DFT results

| crystal | symmetry | system | theory | Cu–Sb nearest-neighbour bond length for charge -1 [Å] | displacement of Cu from the lattice site in charge state -1 [Å] | Cu–Sb nearest-neighbour bond length for charge -2 [Å] | displacement of Cu from the lattice site in charge state -2 [Å] |
|---|---|---|---|---|---|---|---|
| AlSb | F-43m | Cu on Al's site | HSE06 hybrid DFT | 2.54 | 0.01 | 2.54 | 0.03 |